Relaxed structures from a DFT study of interstitial O near the interface of HfO2 on Si(001)

They can include metastable forms and reference structures, such as a clean host or a free molecule. Learned potentials proposed many of the starting structures, and made any amorphous part.

A periodic cell (H4Hf39O91Si104, charge -1, net moment 1 μB), relaxed in r2SCAN:
238
Lattice="10.8885 0 0 0 10.8885 0 -0.3885 -0.5417 31.6355" pbc="T T T"
O 6.605 9.635 0.107
O 1.361 4.292 0.222
O 1.453 9.437 0.156
Si 7.711 8.399 0.406
Si 0.191 10.468 0.387
Si 2.43 3.054 0.619
Si 5.558 10.821 0.617
Si 5.867 4.984 0.739
Si 0.059 5.246 0.659
Si 2.491 8.284 0.69
Si 7.532 3.206 0.774
Si 1.225 1.322 1.713
Si 9.414 9.457 1.739
Si 9.4 4.047 1.945
Si 6.76 6.799 1.912
Si 4.022 9.552 1.909
Si 6.71 1.399 2.015
Si 4.047 4.08 1.965
Si 1.234 6.797 1.975
Si 2.601 0.035 3.191
Si 8.149 -0.022 3.196
Si 10.769 2.614 3.2
Si 5.349 8.137 3.248
Si 10.716 8.157 3.244
Si 2.659 5.455 3.278
Si 8.126 5.485 3.31
Si 5.301 2.684 3.364
Si 1.259 4.033 4.546
Si 9.446 1.307 4.623
Si 6.708 4.094 4.622
Si 3.983 6.812 4.641
Si 1.231 9.538 4.556
Si 6.738 9.518 4.555
Si 3.93 1.322 4.653
Si 9.451 6.809 4.679
Si 5.348 -0.044 5.938
Si 8.064 2.691 5.95
Si 2.585 8.168 5.944
Si 10.787 -0.035 5.984
Si 2.586 2.707 5.972
Si -0.071 5.398 5.951
Si 5.335 5.434 5.987
Si 8.052 8.17 5.971
Si 1.241 1.344 7.324
Si 6.69 1.328 7.312
Si 3.961 4.058 7.33
Si 9.432 4.052 7.297
Si 1.259 6.773 7.324
Si 6.697 6.805 7.319
Si 3.974 9.499 7.296
Si 9.41 9.503 7.342
Si 2.615 -0.023 8.643
Si 8.068 5.426 8.636
Si 8.037 -0.033 8.699
Si 5.322 2.682 8.679
Si 10.77 2.698 8.676
Si 2.607 5.411 8.704
Si 5.313 8.136 8.671
Si 10.76 8.12 8.685
Si 3.942 1.315 10.034
Si 9.415 1.342 10.025
Si 6.705 4.077 9.984
Si 3.984 6.769 10.044
Si 9.398 6.753 10.047
Si 1.258 9.504 9.991
Si 6.651 9.486 10.05
Si 1.229 4.041 10.06
Si 8.059 2.735 11.348
Si 5.269 -0.053 11.415
Si -0.092 -0.024 11.357
Si 2.585 2.659 11.42
Si -0.134 5.4 11.429
Si 5.351 5.39 11.388
Si 2.6 8.145 11.357
Si 7.989 8.083 11.399
Si 6.64 1.408 12.633
Si 9.405 9.481 12.625
Si 3.987 4.02 12.724
Si 1.273 6.782 12.713
Si 1.232 1.296 12.808
Si 9.388 4.039 12.799
Si 6.657 6.717 12.827
Si 3.906 9.454 12.796
Si 8.038 0.036 13.865
Si -0.151 8.134 14.009
Si 5.327 2.672 14.131
Si 2.676 5.427 14.06
Si 2.558 -0.089 14.215
Si -0.11 2.696 14.167
Si 8.015 5.345 14.226
Si 5.229 8.055 14.175
Si 6.682 9.582 15.153
Si 9.295 1.305 15.362
Si 1.329 4.106 15.418
Si 9.496 6.728 15.416
Si 4.017 1.251 15.499
Si 1.138 9.396 15.515
Si 6.612 4.003 15.618
Si 3.913 6.684 15.657
Si 8.1 8.292 16.468
Si 2.003 7.582 16.736
Si 10.31 10.552 16.664
Si 5.592 -0.027 16.806
Si 7.726 2.305 16.819
Si 2.87 2.885 16.765
Si 0.363 5.81 16.76
Si 5.091 5.114 17.11
O 6.884 7.519 17.17
O 9.148 9.428 17.154
O 6.658 1.128 17.299
O 4.008 3.871 17.5
O 2.034 2.144 17.9
H 8.397 2.86 18.012
O 5.075 9.888 17.999
O 10.515 0.341 18.121
H 2.25 7.991 18.133
O -0.014 5.242 18.199
O 5.667 5.686 18.521
Hf 5.994 7.888 18.987
O 7.737 8.816 19.228
Hf 0.97 1.426 19.442
Hf 9.162 10.173 19.505
O 8.591 6.03 19.645
O 4.01 8.002 19.584
O 1.762 10.396 19.621
O 10.388 2.754 19.686
O 4.244 1.22 19.778
O 2.847 5.087 19.847
Hf 3.75 10.123 19.837
O 7.989 0.948 19.873
O 5.919 3.12 19.992
Hf 10.115 4.776 20.002
O 10.337 8.644 20.081
Hf 3.871 3.456 20.184
Hf 6.87 4.936 20.477
Hf 6.121 1.115 20.742
O 1.987 2.606 20.701
O 8.501 3.776 20.743
O 6.585 7.027 20.663
O 10.577 0.395 20.848
O 5.569 9.954 20.791
Hf 8.524 7.714 21.033
Hf 3.368 6.676 21.06
O 4.884 5.094 21.204
Hf 9.178 1.962 21.357
O 0.604 5.146 21.407
O 8.429 9.765 21.407
O 1.578 7.588 21.526
Hf 0.919 9.54 21.473
O 3.021 9.873 21.727
O 7.289 1.996 22.147
O 9.281 6.084 22.195
O 3.755 3.17 22.308
Hf 1.638 3.712 22.429
O 4.501 7.67 22.372
O 4.988 0.822 22.548
O -0.263 2.781 22.603
O 6.937 4.859 22.57
O 10.269 8.486 22.641
O 2.975 5.51 22.914
Hf 0.237 6.661 22.866
Hf 4.834 9.505 22.877
O 7.677 7.854 23.036
Hf 5.04 4.6 23.243
O 9.124 0.777 23.354
Hf 8.652 9.595 23.42
O 6.777 10.316 23.467
O 0.759 10.405 23.471
O 1.901 2.054 23.632
Hf 3.836 1.707 23.861
Hf 7.86 6.062 23.929
Hf 7.119 1.339 24.075
O 0.829 4.978 24.075
Hf 0.065 1.391 24.153
O 5.67 2.826 24.199
O 1.629 7.697 24.342
O 3.447 -0.362 24.369
O 5.668 5.989 24.537
O 9.883 6.638 24.729
Hf 2.568 5.975 24.908
O 5.045 8.74 24.896
O 3.538 4.133 25.087
O 8.447 4.46 25.205
Hf 1.558 9.579 25.21
O 8.715 9.634 25.508
O 0.196 2.861 25.569
O 8.349 1.753 25.686
Hf 10.409 4.799 25.742
O 6.346 0.401 25.793
O 7.574 7.06 25.789
O 0.799 0.471 25.891
O 4.002 1.532 25.925
Hf 5.62 7.277 26.135
Hf 4.652 10.37 26.129
Hf 9.328 7.823 26.428
O 1.312 5.654 26.522
O 3.593 6.792 26.484
O 0.246 8.781 26.621
Hf 4.008 3.246 26.826
Hf 7.73 3.306 26.842
O 2.905 9.456 26.849
O 5.848 4.192 26.907
Hf 7.832 -0.129 27.147
O 6.078 9.096 27.196
Hf 0.298 1.85 27.412
O 9.701 3.492 27.368
O 9.791 6.067 27.463
O 2.19 2.812 27.678
O 9.706 0.473 27.822
O 7.119 1.734 27.996
Hf 2.186 6.595 28.057
O 8.807 8.88 28.094
O 4.4 0.251 28.154
O 5.916 6.732 28.198
O 1.282 0.219 28.644
O 3.47 5.09 28.585
Hf -0.248 9.715 28.635
O 7.744 4.403 28.818
Hf 2.908 9.881 28.788
O 4.803 2.933 28.874
Hf 5.77 4.871 28.922
O 1.484 8.379 28.929
Hf 9.847 4.742 29.034
O 6.935 -0.449 29.157
Hf 6.252 8.516 29.225
Hf 5.665 1.151 29.333
O 0.177 3.015 29.279
O 1.002 5.455 29.253
Hf 2.074 3.679 29.466
O 4.305 8.63 29.538
O 7.483 7.399 30.506
O 10.132 10.142 30.535
O 2.689 2.291 30.793
O 5.266 4.928 30.85
O 4.751 0.276 30.967
H 7.377 2.25 30.963
O 9.738 5.18 31.001
H 2.733 7.033 31.179

A periodic cell (H4Hf39O91Si104, charge -2), relaxed in r2SCAN:
238
Lattice="10.8885 0 0 0 10.8885 0 -0.3885 -0.5417 31.6355" pbc="T T T"
O 6.551 9.663 0.049
O 1.375 9.397 0.134
O 1.202 4.18 0.324
Si 7.672 8.437 0.372
Si 0.172 10.489 0.377
Si 2.403 3.082 0.537
Si 5.491 10.847 0.537
Si 5.869 4.965 0.718
Si 10.878 5.228 0.663
Si 2.445 8.275 0.666
Si 7.511 3.193 0.776
Si 1.24 1.324 1.675
Si 9.373 9.481 1.712
Si 4.011 4.091 1.917
Si 6.724 6.815 1.871
Si 3.98 9.562 1.865
Si 6.649 1.391 1.977
Si 9.34 4.059 1.964
Si 1.193 6.786 1.952
Si 2.571 0.029 3.174
Si 8.096 -0.019 3.171
Si 10.755 2.615 3.162
Si 5.31 8.145 3.211
Si 10.675 8.16 3.212
Si 5.251 2.688 3.329
Si 2.626 5.451 3.252
Si 8.065 5.5 3.305
Si 1.231 4.027 4.528
Si 1.193 9.533 4.534
Si 6.7 9.512 4.536
Si 3.898 1.32 4.636
Si 9.414 1.312 4.586
Si 6.657 4.091 4.604
Si 3.948 6.813 4.613
Si 9.415 6.813 4.66
Si 5.315 -0.048 5.922
Si 8.031 2.69 5.922
Si 10.784 5.394 5.929
Si 2.55 8.163 5.923
Si 10.745 -0.038 5.957
Si 2.552 2.699 5.96
Si 5.291 5.432 5.97
Si 8.016 8.166 5.957
Si 1.203 1.331 7.311
Si 6.663 1.322 7.295
Si 9.399 4.046 7.278
Si 3.926 4.052 7.321
Si 1.229 6.765 7.309
Si 6.663 6.795 7.306
Si 3.94 9.49 7.281
Si 9.378 9.497 7.329
Si 2.582 -0.037 8.631
Si 8.036 5.414 8.623
Si 8.006 -0.041 8.685
Si 5.293 2.672 8.664
Si 10.733 2.688 8.661
Si 2.574 5.404 8.695
Si 5.279 8.124 8.658
Si 10.731 8.11 8.67
Si 3.913 1.301 10.024
Si 9.382 1.33 10.021
Si 1.199 4.025 10.049
Si 6.68 4.061 9.978
Si 9.373 6.736 10.036
Si 3.956 6.755 10.043
Si 1.234 9.484 9.989
Si 6.621 9.473 10.037
Si -0.117 -0.039 11.344
Si 8.026 2.718 11.347
Si 5.243 -0.064 11.401
Si 2.554 2.643 11.406
Si 5.322 5.367 11.381
Si 10.729 5.379 11.418
Si 2.576 8.125 11.362
Si 7.962 8.066 11.377
Si 6.606 1.391 12.644
Si 9.373 9.469 12.607
Si 3.956 3.993 12.728
Si 1.25 6.75 12.72
Si 1.204 1.282 12.806
Si 9.367 4.014 12.798
Si 6.635 6.696 12.813
Si 3.886 9.449 12.797
Si 8.013 0.018 13.843
Si 10.706 8.114 13.976
Si 5.275 2.637 14.141
Si 2.648 5.38 14.069
Si 5.225 8.05 14.145
Si 2.536 -0.09 14.212
Si -0.136 2.67 14.175
Si 8 5.323 14.206
Si 6.698 9.549 15.156
Si 9.271 1.258 15.368
Si 9.48 6.712 15.401
Si 1.314 4.048 15.468
Si 1.109 9.376 15.481
Si 3.969 1.228 15.571
Si 6.601 3.966 15.6
Si 3.916 6.675 15.617
Si 8.105 8.26 16.431
Si 0.345 5.8 16.704
Si 1.99 7.556 16.672
Si 10.295 10.505 16.667
Si 5.57 -0.083 16.773
Si 7.687 2.25 16.81
Si 2.869 2.885 16.845
Si 5.104 5.12 17.058
O 6.91 7.478 17.174
O 9.152 9.377 17.205
O 6.628 1.073 17.315
O 3.986 3.945 17.488
H 8.357 2.813 18.006
O 5.062 9.789 17.965
O 10.549 0.283 18.132
H 2.208 7.955 18.079
O 2.22 2.258 18.186
O -0.024 5.312 18.188
O 5.656 5.664 18.494
Hf 5.96 7.834 18.93
O 7.707 8.763 19.262
Hf 0.992 1.326 19.483
Hf 9.184 10.086 19.521
O 3.95 7.864 19.587
O 1.773 10.262 19.584
O 4.326 1.064 19.749
O 8.521 6.003 19.726
O 10.556 2.774 19.757
Hf 3.768 9.995 19.769
O 8.037 0.868 19.88
Hf 10.091 4.782 19.946
O 5.923 2.983 20.026
Hf 3.873 3.14 20.283
O 10.287 8.566 20.265
O 2.482 4.579 20.406
Hf 6.809 4.852 20.474
O 8.49 3.707 20.656
O 6.454 6.963 20.651
O 5.604 9.78 20.732
O 10.556 0.329 20.829
Hf 6.178 0.985 20.765
O 2.092 1.982 21.056
O 4.812 4.972 21.114
Hf 3.358 6.543 21.115
Hf 8.301 7.699 21.066
Hf 9.188 1.934 21.366
O 0.354 5.279 21.471
Hf 0.933 9.534 21.481
O 8.403 9.73 21.466
O 1.608 7.603 21.585
O 3.091 10.015 21.703
O 7.299 1.952 22.178
O 3.894 2.949 22.31
Hf 1.612 3.818 22.262
O 9.162 6.307 22.342
O 4.401 7.57 22.369
O 5.015 0.681 22.486
O 10.585 2.851 22.532
O 6.893 4.834 22.549
Hf 5.025 9.35 22.835
O 3.01 5.392 22.939
Hf 0.167 6.769 22.951
O 10.478 8.788 23.006
Hf 3.129 0.967 23.07
O 7.471 7.945 23.058
O 1.162 -0.099 23.268
Hf 5.012 4.431 23.31
O 9.184 0.764 23.367
Hf 8.603 9.624 23.489
O 6.76 10.41 23.599
O 1.875 2.408 23.712
O 0.799 5.069 24.04
Hf 7.78 6.075 23.958
Hf 0.082 1.554 24.128
Hf 7.097 1.427 24.165
O 3.429 10.025 24.171
O 1.645 7.672 24.353
O 5.855 2.967 24.515
O 5.674 5.967 24.507
O 9.863 6.722 24.779
O 5.273 8.678 24.823
Hf 2.575 5.954 24.935
O 3.647 4.23 25.129
Hf 1.514 9.558 25.133
O 3.837 1.276 25.173
O 8.476 4.493 25.179
O 0.175 2.944 25.553
O 8.628 9.655 25.567
O 8.388 1.737 25.735
Hf 10.426 4.88 25.744
O 0.728 0.467 25.774
O 7.579 7.019 25.836
O 6.263 0.591 25.94
Hf 4.656 10.325 25.885
Hf 5.623 7.236 26.148
Hf 4.264 2.842 26.317
O 1.355 5.638 26.536
O 3.58 6.88 26.468
Hf 9.295 7.861 26.488
O 0.219 8.812 26.598
O 2.884 9.543 26.696
Hf 7.751 3.372 26.844
O 5.853 4.157 26.889
Hf 7.837 -0.036 27.174
O 6.017 9.101 27.153
Hf 0.366 1.898 27.349
O 2.404 2.752 27.346
O 9.735 3.523 27.363
O 9.852 6.115 27.488
O 9.733 0.543 27.817
O 4.349 0.425 27.912
O 7.109 1.841 28.061
Hf 2.215 6.661 28.08
O 8.805 8.955 28.139
O 5.956 6.753 28.188
O 1.317 0.281 28.57
Hf -0.234 9.79 28.624
Hf 2.942 9.966 28.638
O 7.777 4.463 28.729
O 3.578 5.347 28.733
O 4.626 2.979 28.779
Hf 5.755 4.87 28.84
O 1.515 8.474 28.876
Hf 9.999 4.732 29.006
O 6.855 -0.386 29.092
O 0.435 3.032 29.107
Hf 2.423 3.646 29.144
Hf 5.576 1.217 29.238
O 1.108 5.416 29.202
Hf 6.243 8.553 29.172
O 4.292 8.713 29.436
O 7.479 7.455 30.476
O 10.154 10.224 30.517
O 2.706 2.428 30.721
O 5.366 4.822 30.801
O 4.682 0.292 30.866
H 7.361 2.272 30.959
O 9.74 5.143 30.955
H 2.694 7.039 31.151

A periodic cell (H4Hf39O91Si104), relaxed in r2SCAN:
238
Lattice="10.8885 0 0 0 10.8885 0 -0.3885 -0.5417 31.6355" pbc="T T T"
O 1.384 9.404 0.148
O 6.57 9.673 0.077
O 1.203 4.181 0.353
Si 7.688 8.448 0.381
Si 0.181 10.496 0.374
Si 2.412 3.093 0.543
Si 5.5 10.853 0.535
Si 5.882 4.973 0.72
Si -0.006 5.237 0.666
Si 2.458 8.28 0.66
Si 7.523 3.202 0.773
Si 1.248 1.332 1.678
Si 9.384 9.495 1.721
Si 4.022 4.103 1.924
Si 6.736 6.825 1.877
Si 3.988 9.57 1.862
Si 6.655 1.404 1.974
Si 9.342 4.07 1.969
Si 1.204 6.796 1.95
Si 2.579 0.039 3.171
Si 8.1 -0.004 3.172
Si 10.761 2.625 3.159
Si 5.318 8.158 3.208
Si 10.684 8.172 3.211
Si 5.259 2.701 3.332
Si 2.629 5.462 3.254
Si 8.071 5.512 3.31
Si 1.24 4.032 4.522
Si 1.208 9.537 4.527
Si 6.711 9.52 4.532
Si 3.91 1.325 4.63
Si 9.427 1.318 4.582
Si 6.671 4.096 4.604
Si 3.963 6.819 4.605
Si 9.429 6.821 4.657
Si 5.324 -0.04 5.921
Si 8.042 2.698 5.925
Si 10.793 5.401 5.928
Si 2.559 8.17 5.922
Si 10.755 -0.032 5.956
Si 2.56 2.706 5.955
Si 5.3 5.442 5.97
Si 8.025 8.176 5.954
Si 1.221 1.331 7.3
Si 6.679 1.323 7.288
Si 9.416 4.048 7.273
Si 3.941 4.052 7.308
Si 1.245 6.765 7.299
Si 6.681 6.796 7.297
Si 3.956 9.49 7.273
Si 9.393 9.499 7.32
Si 2.594 -0.034 8.632
Si 8.048 5.417 8.624
Si 8.019 -0.036 8.685
Si 5.305 2.677 8.66
Si 10.749 2.692 8.659
Si 2.586 5.405 8.693
Si 5.292 8.127 8.656
Si 10.744 8.114 8.667
Si 3.932 1.302 10.011
Si 9.403 1.329 10.01
Si 1.22 4.022 10.04
Si 6.693 4.059 9.969
Si 9.393 6.736 10.025
Si 3.973 6.751 10.029
Si 1.247 9.482 9.978
Si 6.641 9.47 10.028
Si -0.103 -0.038 11.347
Si 8.042 2.719 11.347
Si 5.258 -0.063 11.402
Si 2.573 2.642 11.412
Si 5.335 5.369 11.382
Si 10.743 5.38 11.42
Si 2.588 8.123 11.357
Si 7.979 8.069 11.383
Si 6.628 1.384 12.632
Si 9.399 9.459 12.605
Si 3.98 3.989 12.718
Si 1.272 6.741 12.709
Si 1.224 1.276 12.798
Si 9.385 4.014 12.788
Si 6.657 6.693 12.805
Si 3.901 9.445 12.778
Si 8.037 0.013 13.871
Si -0.16 8.112 13.993
Si 5.309 2.642 14.148
Si 2.666 5.379 14.079
Si 5.232 8.044 14.147
Si 2.553 -0.098 14.214
Si -0.125 2.666 14.173
Si 8.01 5.319 14.218
Si 6.681 9.555 15.141
Si 9.289 1.273 15.379
Si 1.308 4.053 15.444
Si 9.487 6.71 15.393
Si 3.991 1.234 15.53
Si 1.131 9.376 15.488
Si 6.62 3.97 15.611
Si 3.928 6.679 15.617
Si 8.096 8.267 16.475
Si 0.36 5.811 16.737
Si 2.016 7.57 16.696
Si 10.314 10.514 16.682
Si 5.581 -0.076 16.803
Si 7.71 2.262 16.842
Si 2.869 2.884 16.845
Si 5.111 5.128 17.077
O 6.887 7.486 17.166
O 9.156 9.385 17.166
O 6.645 1.077 17.303
O 3.985 3.948 17.445
H 8.371 2.817 18.042
O 5.062 9.79 17.954
O 10.565 0.273 18.142
O 2.2 2.21 18.129
H 2.254 7.963 18.099
O 0.006 5.294 18.2
O 5.653 5.669 18.503
Hf 5.974 7.832 18.992
O 7.751 8.74 19.241
Hf 1.019 1.32 19.511
O 3.968 7.857 19.596
Hf 9.205 10.082 19.552
O 1.787 10.249 19.588
O 4.358 1.056 19.744
O 8.548 5.978 19.719
O 10.579 2.764 19.756
Hf 3.777 9.992 19.794
O 8.068 0.871 19.873
O 5.965 2.972 20.036
Hf 10.117 4.766 19.983
O 10.311 8.548 20.262
Hf 3.924 3.128 20.355
O 2.531 4.559 20.414
Hf 6.851 4.831 20.521
O 8.531 3.697 20.7
O 6.499 6.948 20.672
O 5.637 9.745 20.707
O 10.584 0.318 20.842
Hf 6.213 0.96 20.77
O 2.129 1.976 21.062
O 4.853 4.955 21.149
Hf 3.379 6.524 21.139
Hf 8.361 7.683 21.076
Hf 9.216 1.915 21.395
O 0.404 5.264 21.483
Hf 0.961 9.517 21.5
O 8.414 9.724 21.46
O 1.637 7.589 21.594
O 3.109 9.993 21.714
O 7.321 1.928 22.185
Hf 1.644 3.803 22.294
O 9.196 6.272 22.332
O 3.921 2.935 22.359
O 4.44 7.555 22.372
O 5.027 0.651 22.466
O -0.269 2.835 22.543
O 6.932 4.809 22.578
Hf 5.06 9.333 22.849
O 3.037 5.386 22.953
Hf 0.198 6.752 22.964
O 10.482 8.76 22.977
Hf 3.159 0.943 23.111
O 7.519 7.929 23.059
O 1.187 -0.126 23.29
Hf 5.047 4.424 23.346
O 9.214 0.751 23.37
Hf 8.628 9.612 23.502
O 6.789 10.404 23.59
O 1.898 2.384 23.729
Hf 7.819 6.064 23.974
O 0.83 5.052 24.052
Hf 7.136 1.417 24.185
Hf 0.105 1.536 24.153
O 3.465 10.005 24.186
O 1.661 7.665 24.361
O 5.893 2.955 24.538
O 5.712 5.962 24.52
O 9.89 6.711 24.781
O 5.316 8.669 24.828
Hf 2.602 5.95 24.951
O 3.679 4.225 25.142
O 3.874 1.264 25.181
O 8.509 4.484 25.191
Hf 1.55 9.546 25.165
O 0.207 2.933 25.569
O 8.668 9.647 25.568
O 8.43 1.73 25.743
O 0.764 0.456 25.793
Hf 10.457 4.868 25.757
O 7.612 7.013 25.846
O 6.306 0.569 25.94
Hf 4.694 10.312 25.898
Hf 5.655 7.227 26.16
Hf 4.292 2.835 26.333
O 1.383 5.634 26.549
O 3.608 6.882 26.473
Hf 9.325 7.85 26.5
O 0.255 8.797 26.62
O 2.921 9.536 26.718
Hf 7.78 3.368 26.853
O 5.878 4.153 26.9
Hf 7.876 -0.043 27.186
O 6.042 9.093 27.162
Hf 0.399 1.894 27.368
O 2.436 2.748 27.357
O 9.764 3.517 27.376
O 9.881 6.108 27.495
O 9.766 0.537 27.827
O 4.382 0.427 27.913
O 7.135 1.832 28.059
Hf 2.241 6.665 28.091
O 8.834 8.954 28.142
O 5.989 6.749 28.196
O 1.347 0.279 28.591
Hf -0.2 9.784 28.631
O 7.803 4.455 28.74
O 3.606 5.351 28.735
Hf 2.977 9.969 28.659
O 4.655 2.978 28.796
Hf 5.785 4.868 28.846
O 1.55 8.477 28.899
Hf 10.028 4.729 29.014
O 6.885 -0.39 29.103
O 0.467 3.035 29.12
Hf 2.456 3.654 29.149
Hf 5.607 1.214 29.239
O 1.137 5.42 29.216
Hf 6.271 8.55 29.174
O 4.327 8.715 29.458
O 7.504 7.461 30.492
O 10.161 10.229 30.521
O 2.73 2.446 30.74
O 5.377 4.838 30.81
O 4.69 0.293 30.865
H 7.389 2.281 30.962
O 9.749 5.153 30.963
H 2.71 7.045 31.148

A periodic cell (H4Hf39O91Si104), relaxed in r2SCAN:
238
Lattice="10.8885 0 0 0 10.8885 0 -0.3885 -0.5417 31.6355" pbc="T T T"
O 6.473 9.616 0.135
O 1.302 9.41 0.186
O 1.116 4.156 0.368
Si 7.615 8.431 0.432
Si 0.114 10.524 0.399
Si 5.341 10.765 0.48
Si 2.343 3.095 0.572
Si 10.806 5.23 0.646
Si 7.435 3.237 0.736
Si 5.827 5.048 0.714
Si 2.368 8.274 0.688
Si 1.179 1.348 1.712
Si 9.305 9.525 1.73
Si 6.514 1.413 1.865
Si 3.951 4.164 1.908
Si 6.676 6.841 1.946
Si 3.887 9.555 1.902
Si 9.252 4.088 1.959
Si 1.1 6.798 1.952
Si 7.985 0.044 3.122
Si 2.507 0.061 3.194
Si 10.682 2.658 3.159
Si 5.244 8.179 3.242
Si 10.607 8.201 3.212
Si 5.189 2.734 3.286
Si 2.551 5.495 3.252
Si 8.019 5.526 3.337
Si 1.169 4.063 4.519
Si 1.134 9.558 4.533
Si 6.641 9.568 4.525
Si 9.328 1.348 4.553
Si 3.852 1.369 4.617
Si 6.602 4.108 4.595
Si 3.883 6.842 4.616
Si 9.369 6.855 4.668
Si 5.264 0.012 5.914
Si 10.671 0.007 5.931
Si 2.499 2.746 5.944
Si 7.977 2.732 5.92
Si 10.741 5.443 5.93
Si 2.493 8.208 5.927
Si 7.961 8.223 5.944
Si 5.236 5.467 5.959
Si 1.151 1.369 7.274
Si 6.622 1.364 7.286
Si 3.881 4.089 7.303
Si 9.357 4.088 7.261
Si 1.19 6.805 7.303
Si 6.619 6.837 7.278
Si 3.898 9.537 7.26
Si 9.332 9.542 7.312
Si 2.533 0.017 8.609
Si 10.697 2.74 8.641
Si 7.996 5.469 8.604
Si 5.239 8.178 8.637
Si 7.967 0.013 8.677
Si 5.254 2.726 8.652
Si 2.539 5.455 8.687
Si 10.691 8.166 8.656
Si 3.876 1.352 9.989
Si 9.356 1.381 9.996
Si 1.171 4.071 10.023
Si 6.646 4.115 9.951
Si 3.927 6.808 10.017
Si 9.344 6.786 10.007
Si 1.2 9.532 9.963
Si 6.592 9.518 10.011
Si 10.746 0.022 11.325
Si 8.005 2.787 11.326
Si 2.544 8.183 11.344
Si 5.209 -0.005 11.373
Si 2.534 2.706 11.392
Si 5.297 5.434 11.364
Si 10.706 5.443 11.398
Si 7.934 8.121 11.361
Si 6.579 1.453 12.592
Si 9.365 9.509 12.572
Si 3.938 4.064 12.697
Si 1.239 6.795 12.698
Si 1.186 1.343 12.771
Si 9.351 4.088 12.769
Si 6.62 6.751 12.791
Si 3.865 9.506 12.759
Si 7.994 0.076 13.802
Si 10.689 8.166 13.969
Si 5.283 2.733 14.113
Si -0.143 2.752 14.141
Si 2.646 5.453 14.081
Si 5.195 8.104 14.127
Si 2.527 -0.017 14.18
Si 7.984 5.394 14.209
Si 6.653 9.624 15.087
Si 9.238 1.36 15.286
Si 1.285 4.131 15.446
Si 9.456 6.783 15.403
Si 1.115 9.437 15.434
Si 3.961 1.34 15.484
Si 6.59 4.05 15.6
Si 3.918 6.75 15.634
Si 10.3 -0.268 16.549
Si 8.057 8.362 16.45
Si 5.543 0.016 16.717
Si 0.34 5.887 16.749
Si 1.99 7.649 16.675
Si 7.688 2.329 16.794
Si 2.871 2.981 16.838
Si 5.129 5.218 17.116
O 9.122 9.519 17.108
O 6.876 7.638 17.228
O 6.629 1.137 17.255
O 3.988 4.035 17.477
O 4.974 9.895 17.837
O 10.547 0.424 17.992
H 8.381 2.856 17.989
O 2.225 2.28 18.121
H 2.208 8.066 18.074
O 0.031 5.372 18.222
O 5.724 5.739 18.527
Hf 6.032 7.944 19.104
O 7.804 8.858 19.286
Hf 9.195 10.237 19.31
O 1.717 10.302 19.429
Hf 0.995 1.393 19.464
O 3.968 7.868 19.535
Hf 3.726 9.988 19.65
O 10.557 2.817 19.724
O 8.592 6.061 19.745
O 8.038 0.911 19.827
O 4.336 1.075 19.802
O 6.005 3.035 19.952
Hf 10.132 4.804 20.004
O 10.226 8.696 20.074
Hf 3.968 3.195 20.258
O 2.539 4.578 20.458
Hf 6.901 4.923 20.506
O 5.626 9.72 20.474
O 10.453 0.344 20.686
Hf 6.211 0.956 20.699
O 8.553 3.744 20.746
O 6.622 7.105 20.796
O 2.148 2.014 20.981
O 4.877 5.04 21.081
Hf 3.388 6.608 21.153
Hf 8.571 7.838 21.152
Hf 0.923 9.503 21.304
Hf 9.212 1.941 21.431
O 0.399 5.19 21.549
O 1.577 7.562 21.535
O 3.057 9.925 21.509
O 7.909 9.753 21.748
O 7.243 1.946 22.126
O 4.091 2.833 22.23
Hf 1.692 3.722 22.323
O 9.172 6.22 22.348
O 4.517 7.658 22.305
O 5.249 0.353 22.536
O -0.144 2.702 22.542
O 6.933 4.847 22.54
O 10.214 8.586 22.565
O 1.18 0.02 22.722
Hf 3.167 0.73 22.733
Hf 5.88 9.064 22.66
O 3.049 5.431 22.915
Hf 0.19 6.705 22.963
Hf 5.024 4.497 23.228
O 7.559 7.921 23.276
O 9.112 0.883 23.354
O 2.111 2.193 23.707
Hf 8.835 9.738 23.754
Hf 6.839 1.392 24.042
Hf 7.867 5.979 24.005
Hf 0.246 1.279 24.111
O 0.87 4.972 24.068
O 6.844 10.301 24.177
O 1.607 7.671 24.333
O 5.895 3.139 24.445
O 3.193 10.381 24.397
O 5.747 5.944 24.502
O -0.243 10.146 24.592
O 5.11 8.572 24.707
O 9.915 6.628 24.815
Hf 2.596 5.974 24.937
O 3.647 4.225 24.989
O 8.533 4.34 25.219
O 5.087 1.13 25.442
Hf 1.477 9.495 25.352
O 0.168 2.771 25.51
Hf 10.501 4.72 25.743
O 7.935 1.418 25.801
O 8.582 9.423 25.797
O 1.294 0.588 25.915
O 7.64 6.852 25.918
Hf 4.633 10.141 25.859
Hf 4.38 2.879 26.145
Hf 5.686 7.208 26.085
O 1.406 5.609 26.546
O 3.669 6.786 26.469
Hf 9.343 7.697 26.607
Hf 7.792 3.208 26.865
O 0.313 8.621 26.853
O 3.02 9.38 26.87
O 5.835 3.962 26.973
O 6.126 9.134 27.071
Hf 8 -0.216 27.339
Hf 0.552 1.778 27.35
O 2.646 2.723 27.355
O 9.769 3.304 27.387
O 9.903 5.906 27.508
O 9.889 0.387 27.749
O 4.446 0.348 27.941
O 7.13 1.642 28.081
Hf 2.313 6.632 28.107
O 6.086 6.661 28.113
O 8.891 8.821 28.282
O 1.426 0.172 28.677
O 7.806 4.288 28.734
O 3.684 5.29 28.709
Hf -0.073 9.663 28.728
Hf 3.113 9.9 28.823
Hf 5.837 4.814 28.914
Hf 10.126 4.568 29.001
O 0.603 2.962 29.079
O 1.645 8.41 29.066
Hf 6.342 8.415 29.141
O 4.792 2.946 29.196
Hf 2.583 3.596 29.162
O 1.214 5.35 29.212
O 6.926 10.361 29.216
Hf 5.625 1.117 29.279
O 4.398 8.458 29.379
O 10.128 10.271 30.543
O 7.467 7.407 30.56
O 4.435 0.003 30.713
O 2.693 2.406 30.8
H 7.364 2.339 30.936
O 5.408 5.077 30.853
O 9.73 5.105 30.9
H 2.651 7.048 31.192
